r2SCAN+rVV10 gives a fcc Ag(111)/monoclinic Y₂MoO₆(110) stack a shortest distance across of 2.29 Å and an interface dipole of -0.423 eV.
r2SCAN+rVV10 gives Mg1 Ni2 O3 (Immm, orthorhombic) (remark: the crystal is unstable) an energy given off on taking up solid Mg of 3.66 eV per Mg atom.